Compound & System & Theory & Remark & Initial-state O 1s core-level shift (CLS) from the mean O binding energy in the defect-free film [eV] & ΔEB(O 1s, initial state) with respect to the same site in the defect-free cell [eV] \\
\hline
amorphous InGaZnO4 generated with a cooling rate of 270 K/ps & O atom (bonded to 2 In and 2 Zn; 3.56 Å from the defect) at interstitial H (charge +1; as a hydroxyl; nearest metals Zn at 2.4 Å, Zn at 2.5 Å, Zn at 2.6 Å, Ga at 2.6 Å and In at 2.6 Å) & r²SCAN & not checked against measurements; a learned potential made the glass; without the cell's charged background, about 0.2 eV higher per unit of positive charge; with the core hole its sign may differ & -0.07 & 0.38 \\